Calculated properties

At the mBEEF level, trigonal Ga2 In1 Lu1 N4 in P3m1 shows a hole effective mass mh* harmonically averaged over directions of 0.706 m_e. According to r²SCAN, ZnSnO2 in I4mm has an a-axis lattice constant of 3.783 Å, a c lattice constant of 8.889 Å, a theoretical density of 5.642 g/cm3, a mean NN distance of 2.089 Å and an average distance from Zn to its 4 nearest neighbors of 2.077 Å. According to PET-OMat-S (machine-learned potential), Pb4SiGe5 in Cm has a lowest zone-centre optic mode frequency (negative when imaginary) of 25.85 1/cm. According to DFT-LDA, MnFeZn4 in P4/mmm (+0.8% uniaxial strain along [100]) has a net magnetization of 0.8 μB per atom. At the r²SCAN+SOC level, orthorhombic Al7 Cu1 in Fmmm (lattice parameters set to AgAl7 values) shows a near-Fermi-level density of states (DOS, window half-width ≈ 0.2 eV) of 0.335 states/eV per atom. According to r²SCAN, rhombohedral ordered Cd0.75Hg0.25S0.75Se0.25 in R3m has a hole effective mass mh* harmonically averaged over directions of 0.270 m_e. According to r²SCAN, tetragonal Al1 Ga1 Ni1 Pd1 in P4mm has a phonon-limited basal-plane resistivity at 300 K of 10.10 μΩ·cm, a phonon contribution to the c-axis resistivity at 300 K of 11.97 μΩ·cm, a total EPC strength λ of 0.485 and an electron MFP at 300 K of 10.18 nm. At the GGA-PBEsol level, cubic Bi1 Hf1 Ni1 in F-43m (remark: without LO-TO splitting) shows a highest-frequency Γ mode without LO–TO splitting of 187 1/cm.